ωB97M-V//ωB97X-D3(BJ) predicts that the gas-phase dissociation ZrCl4(NCMe)⁻ (rearranged) → ZrCl3(NCMe)⁻ + Cl (NCMe: acetonitrile) (remark: not checked against measurements; the ion may have a lower form) has a dissociation energy D_0 of 3.14 eV.

PBEsol on HSE06 geometries predicts that C incorporated on the O sublattice adjacent to La incorporated on the Al sublattice in α-aluminium oxide (space group R-3c, no. 167) (charge -1, spin 1/2, about C1 symmetry, nucleus: C with 3 Al at 1.89 to 1.96 Å and 1 La at 2.32 Å, part of the defect and with the most spin) has a ¹³C Fermi contact term a of 40.3 MHz, an anisotropic ¹³C HFC A<sub>aniso</sub> (A∥ = A<sub>iso</sub> + 2A_aniso) of 61.6 MHz and a spin-up minus spin-down electron count in the atom's Voronoi cell of 0.700 electrons.

r2SCAN+rVV10 gives the reaction P-O + HBr → P-Br + H-O of one molecule with one P-O bond in BPSG with an atomic ratio B:P:Si = 3:2:14 (modeled as Si<sub>28</sub>B<sub>6</sub>P<sub>4</sub>O<sub>75</sub>) (one typical site, d(P–O) = 1.56 Å, ∠P–O–Si = 138°, attacked P coordination 4 O, leaving O coordination 1 P + 1 Si) (remark: this method missed its lab check on reaction energies; the glass is a bond-switching model) a Gibbs energy of reaction Δ<sub>r</sub>G (25 °C, all partial pressures 1 bar) of 1.27 eV, a Gibbs energy of reaction Δ<sub>r</sub>G (400 °C, all partial pressures 1 bar) of 1.85 eV and a Gibbs energy of reaction Δ<sub>r</sub>G (900 °C, all partial pressures 1 bar) of 2.58 eV.

rev-vdW-DF2 gives the band of the C-C stretch of CH3 bonded to C (mixed with the C-C stretch of CH2 bonded to C and Si; one mode per cell) at the reacting site after the step O-H* + Si(nPr)(OMe)3 → O-Si(nPr)(OMe)2* + MeOH on amorphous SiO<sub>2</sub> slab bearing 4.1 OH per square nanometer of surface (1.5 nm² per periodic cell) (remark: such values missed their lab check in r2SCAN+rVV10; one small patch, and a learned potential made the glass; the product may have lower forms) a harmonic frequency of 1023 1/cm.

r2SCAN meta-GGA predicts that Ag incorporated on the Zn sublattice adjacent to an O vacancy in wurtzite zinc(II) oxide (space group P6<sub>3</sub>mc, no. 186) (lowest-energy configuration for each charge state) (remark: not checked against measurements) has a relaxation volume in charge state -1 with the Fermi level at the valence band maximum of -4.4 Å³, a relaxation volume of the defect with charge -1, electron chemical potential at the CBM of -6.1 Å³, a slope of defect formation energy vs. (001) biaxial tensile strain, charge state -1, Fermi level at VBM of 64 meV/%, a dE_f/dε for uniaxial stress ∥ [100] (ε > 0 in tension, q = -1, E<sub>F</sub> = E<sub>VBM</sub>, min. over orientations) of 17 meV/% and a strain coefficient of the formation energy (tension positive) for uniaxial loading along [100] with free lateral relaxation, most positive over orientations, charge -1, Fermi level at E<sub>V</sub> of 17 meV/%.

optB88-vdW//rev-vdW-DF2 predicts that the reaction HfCpCl3(g) + 3 SiH2Cl2(g) → HfSi(s) + CpH(g) + 2 SiHCl3(g) + 3 HCl(g) (remark: this method missed its lab check, putting depositions too far uphill) has an electronic reaction energy ΔE<sub>r</sub> of 4.10 eV, a reaction free energy at 200 °C with each gas at 1 bar of 3.00 eV, a reaction free energy at 300 °C with each gas at 1 bar of 2.78 eV and a reaction free energy at 400 °C with each gas at 1 bar of 2.56 eV.

HSE06 on r2SCAN geometries predicts that an O atom (bonded to 3 In and 1 Zn; 2.61 Å from the defect) at an O vacancy holding one H (charge +1; as H on metal; the missing O was bonded to 3 In and 1 Zn; nearest metals In at 2.0 Å, In at 2.1 Å, Zn at 2.5 Å, In at 2.6 Å and Zn at 3.2 Å) in In-Ga-Zn oxide (amorphous, 2:1:3 metal atomic ratio) (remark: such values missed their lab check; a learned potential made the glass) has a nuclear quadrupole coupling constant C_Q of ¹⁷O of -3.33 MHz.

r2SCAN with HSE06 band edges predicts that Cl on As's site in luzonite Ga3AlAs4 (space group P-43m) (an ordered alloy) has a maximum stable charge state of 2 e and a lowest value of q among the stable charge states of 0.00 e.

transition-state theory on PBEsol with r2SCAN+rVV10's prefactor predicts that a single adatom of Rh at a step of type A (square microfacet) on Re(0001) (remark: the same calculation in r2SCAN+rVV10 missed its lab check on barriers; the prefactor is assumed, and may be tenfold off) has a push-out rate per path for descending the step at 25 °C of 0.23 s⁻¹, a push-out rate per path for descending the step at 100 °C of 100 s⁻¹, a push-out rate per path for descending the step at 250 °C of 100000 s⁻¹ and a push-out rate per path for descending the step at 400 °C of 4.9e+06 s⁻¹.

HSE06 hybrid DFT gives C incorporated on the O sublattice adjacent to a H interstitial defect in ordered Hf<sub>0.5</sub>Zr<sub>0.5</sub>O<sub>2</sub> (space group Pc, no. 7) (1Hf+2Zr-coordinated O site (mean 2.11 Å), net spin polarization 0 μB in the +3 charge state and 1 μB in the +2 charge state, +2 state taken in its metastable configuration) (remark: it has rearranged away from the named sites; one charge is never the lowest (negative U); the carrier changes its orbital on the way; from an extrapolated curve; such barriers missed their lab check, and real ones can be far lower) a classical thermal barrier for electron capture from the 1D configuration-coordinate model, starting charge state +3 of 0.01 eV.

LAK on r2SCAN geometries gives an In atom (with a share of the trapped electrons; neighbours O at 2.08, 2.09 and 2.12 Å; nearest metal In at 2.77 Å; 3.54 Å from the defect) at interstitial H (charge -1; as a hydroxyl; nearest metals Zn at 2.5 Å, Zn at 2.5 Å, In at 2.7 Å, Zn at 2.7 Å and Zn at 2.8 Å) in In-Ga-Zn oxide (amorphous, 1:1:4 metal atomic ratio) (remark: such values missed their lab check, which had only other elements; a learned potential made the glass; metals trap two of the electrons, and in HSE06 such forms are almost never as stable as charge +1; includes a lasting rearrangement of the glass) a ¹¹⁵In quadrupolar coupling constant C_Q of -206 MHz and an electric field gradient asymmetry parameter of 0.64.

HSE06 ΔSCF on r2SCAN+rVV10 geometries predicts that a C atom (in C8H10O2Ru; bonded to 2 H, C and Ru; one of 2 alike) of the adsorbed product of the step Ru(dmbd)(CO)3 → Ru(dmbd)(CO)2* + CO (dmbd = 2,3-dimethylbutadiene) on hydroxylated m-HfO<sub>2</sub>(-111) with terminal and bridging OH coverages of 2.3 and 2.3 nm⁻² (adsorbate coverage of 0.76 per nm²) (remark: not checked against measurements; the product may have lower forms) has a core-level C 1s binding-energy shift (relative to C bonded to 2 H, C and Ru in gaseous Ru(dmbd)(CO)3) of -1.19 eV.

DD-RSH-CAM predicts that W incorporated on the Sb sublattice in monoclinic BiSbTe<sub>3</sub> (space group P2/m, no. 10) (alloy with ordered site occupancies) has a shortest W–Te bond length, q = 0 of 2.82 Å and an off-center displacement of W (charge state 0) of 0.20 Å.

rev-vdW-DF2 gives an ordered monolayer of the carboxylic acid C7H5F9O2 (R-COOH → RCOO* + H*, R = 1H,1H,2H,2H-perfluorohexyl, H* on a surface anion) on bare AlN(10-10) (3.24 molecules per nm², 1 per cell) (remark: this kind of calculation missed its lab check; such changes were mostly too negative) a surface-dipole contribution to the work function change on coating (vacuum-level step, no band bending) of -0.05 eV.

harmonic transition-state theory on rev-vdW-DF2 predicts that the elementary step HCOOH* ⟶ CHOH* + O* on a Ru(0001) surface precovered with 2,3-dimethylbutadiene at 1.3 nm⁻² (1.59 nm² cell, dmbd: 2,3-dimethylbutadiene) (remark: this method missed its lab check on clean surfaces' barriers; any barrier to entering the layer is left out) has a log10 of the reactive sticking probability at 300 °C, assuming no blocking by the layer of -3.2.

r2SCAN+rVV10 predicts that the band of the rock of CH3 bonded to Si (the 2nd highest in wavenumber of 4 such; 2 modes per cell) at the reacting site after the step SiMe3(NMe2) → SiMe3* + NMe2* on clean InP(110) slab (1.5 nm² per periodic cell) (remark: not checked against measurements; the product may have lower forms) has an out-of-plane IR intensity per cell of 46 km/mol.

DFT (PBEsol) predicts that the band of the Ga-O stretch of OH bonded to Ga and Ti (one mode per cell) at the reacting site after the step O-H* + TiCl4 → O-TiCl3* + HCl on amorphous InGaZnO4 with 6.9 OH per nm² (1.2 nm² cell) (remark: such values missed their lab check in r2SCAN+rVV10; one small patch, and a learned potential made the glass; the product may have lower forms) has a harmonic frequency of 473 1/cm.

HSE06 hybrid DFT gives palladium adatom on free-standing single-layer 1T-HfSe<sub>2</sub> (remark: depends on the cell's size; the carrier is lower when delocalised; such values missed their lab check) a (2+/+) charge transition level above the VBM of -0.44 eV, a (2+/+) charge transition level below the CBM of 1.80 eV, a position of the +2/+1 defect transition level relative to E<sub>vac</sub> of -6.58 eV, a (+/0) charge transition level above the VBM of -0.31 eV, a (+/0) charge transition level below the CBM of 1.67 eV and a position of the +1/0 defect transition level relative to E<sub>vac</sub> of -6.45 eV.

RPBE on rescaled r2SCAN geometries predicts that the I–vacancy complex in cubic tungsten (space group Pm-3n, no. 223) (lowest in energy of the symmetry-distinct W sites) (remark: not checked against measurements; the small cell strains the interstitial, raising its energy) has a log₁₀ c<sub>v</sub> for 50% I trapping at 100 °C (c<sub>v</sub> in vacancies per host atom) of -135.3, a log₁₀ c<sub>v</sub> for 50% I trapping at 400 °C (c<sub>v</sub> in vacancies per host atom) of -74.9 and a log₁₀ c<sub>v</sub> for 50% I trapping at 800 °C (c<sub>v</sub> in vacancies per host atom) of -46.8.

rev-vdW-DF2 gives cyclo[C(CH<sub>3</sub>)(SiCl<sub>3</sub>)CHCHCHCH]* → (MeCp)* + SiCl<sub>3</sub>* on the Sc/Si-terminated ScSi(010) surface (c < a < b setting) (remark: not checked against measurements) a Δ<sub>r</sub>E for separately adsorbed species of -2.99 eV.

RPBE on r2SCAN+rVV10 geometries gives a short-circuited Mo(110)/ZrO<sub>2</sub>(001)/Mo(110) capacitor with a polar Pca2_1 film (8 cation planes thick, bcc Mo strained to fit the film, abrupt single-domain model, polarization counted from cubic fluorite, with 1/2 O added and 1/2 H added for each outermost cation at its top interface, at the top electrode) (remark: the same calculation in r2SCAN+rVV10 missed its lab check; includes any change in the interface's bonding) a change in electron Schottky barrier height on polarization reversal (P away from minus toward the electrode) of -0.10 eV.

DD-RSH-CAM predicts that interstitial K in wurtzite CdSe (space group P63mc) (remark: a lower state may be missing; this method missed its lab check) has a maximum stable charge state of 1 e and a lowest value of q among the stable charge states of 0.00 e.

RPBE on r2SCAN geometries predicts that vacancy-mediated migration of Mg in hexagonal tantalum diboride (space group P6/mmm, no. 191) (Ta-site substitutional–vacancy pair, vacancy also on the Ta site) (remark: not checked against measurements; a structure wasn't relaxed in its final electronic state) has a solute–vacancy binding energy (positive = attractive) of 0.01 eV.

HSE06 hybrid DFT predicts that missing O atom with S added, near the boundary of amorphous HfO<sub>2</sub> on amorphous InGaZnO<sub>4</sub> (0.8 angstroms inside the InGaZnO<sub>4</sub> (amorphous) from interface 1) (remark: one site in one model; the passivant doesn't stay bonded at the defect) has a total spin moment in charge state +5 of 1 μ_B, a S–O bond length, the shortest bond of the S atom, in charge state +5 of 1.518 Å, a Q(S) from IAO analysis, charge state +5 of 1.24 e and a max. Hirshfeld spin per atom (S, q = +5) of 0.52 μ_B.

G0W0@ωB97X-D3(BJ)//ωB97X-D3(BJ) predicts that gaseous InMe2(GeH3) (name: (germyl)dimethylindium) has a binding energy of occupied level 1, counted from the highest, with levels of like energy grouped of 8.9 eV.

r2SCAN on r2SCAN+rVV10 geometries predicts that a C atom (bonded to 3 H and Ga; C-Ga 1.99 Å) of intact adsorbed GaMe3 on β-Si<sub>3</sub>N<sub>4</sub> (10-10) with surface densities of 4.5 nm⁻² for NH<sub>2</sub> and 4.5 nm⁻² for NH (adsorbate coverage of 0.76 per nm²) has an atoms-in-molecules (AIM) charge on C in the ground state of -0.40 e, a Bader charge on C in the core-hole state, including the charge of the hole of -1.22 e and an adsorbate Bader electron gain in the core-hole state (overstates charge transfer) of 0.09.

G0W0@ωB97X-D3(BJ)//ωB97X-D3(BJ) predicts that gaseous SnF2Br2 (name: dibromodifluorotin) has a binding energy of occupied level 1, counted from the highest, with levels of like energy grouped of 11.9 eV.

r2SCAN ΔSCF on r2SCAN+rVV10 geometries gives a C atom (bonded to 3 H and C; one of 2 alike) of intact adsorbed iPrOH on clean Al(111) (adsorbate coverage of 0.91 per nm²) (remark: not checked against measurements) an initial-state part of the C 1s shift (relative to C bonded to 3 H and C in gaseous iPrOH, a mean over 2 such atoms, after adding the adsorbate-free surface's work function) of 1.32 eV.

r2SCAN meta-GGA gives an O atom (bonded to 3 Ga; 2.50 Å from the defect) at interstitial H (charge -1; as H on metal; nearest metals Ga at 1.6 Å, Ga at 2.3 Å, Ga at 2.4 Å, Ga at 2.8 Å and Ga at 3.0 Å) in non-crystalline In-Ga oxide of metal composition In:Ga = 1:5 (remark: such values missed their lab check; a learned potential made the glass; usually not the lowest form at this charge) a nuclear quadrupole coupling constant C_Q of ¹⁷O of 5.61 MHz and an electric field gradient asymmetry parameter of 0.41.

DFT (PBEsol) gives Ti substituting for Ni at the Σ5 (310)[001] symmetric tilt grain boundary in fluorite NiSi<sub>2</sub> (solute concentration at the boundary of 1 atom/0.92 nm²) (remark: not checked against measurements; may depend strongly on the coverage; the fracture surfaces are metastable; the cut leaves faces that lie above the crystal's plain ones) a Rice-Wang ΔW<sub>sep</sub> per solute, most favorable free-surface site on either side of the fracture (< 0 embrittling) of -0.14 eV.

r2SCAN+rVV10 with HSE06 band edges gives interstitial Fe in 2H-MoTe2 (space group P63/mmc) (remark: a lower state may be missing; such peaks were too low in GaN) a PL peak position for radiative hole capture by the 0 charge state of 0.60 eV.

rev-vdW-DF2 predicts that the reaction I2* → 2 I* on Si-terminated MnP-type RhSi(011) (axes b < a < c) precovered with 17.7 F per nm² (1.58 nm² cell) (remark: this method missed its lab check on clean surfaces' barriers; the surface itself rearranges; the layer rearranges into a lower form than its reference; may include a further rebuilding of the surface; only an estimate, as no saddle converged) has an E<sub>a</sub>,app (from the gas-phase reactant) of 2.85 eV.